First-principles data

compound & system & theory & remark & +2/0 CTL referenced to the 4H-SiC VBM [eV] \\
\hline
carbon vacancy near the interface of SiO$_2$ with the two polar faces of 4H-SiC in model 3 & z = 0.7 Å on the 4H-SiC side of interface 2 (C-face (000$\bar{1}$) 4H-SiC against SiO$_2$), bonded to 4 Si atoms & TASK & one site in one model; the defect moves or rebonds away from this site; includes a wider rearrangement of the stack; not converged with the cell's size; the same calculation in HSE06 missed its lab check & 0.69 \\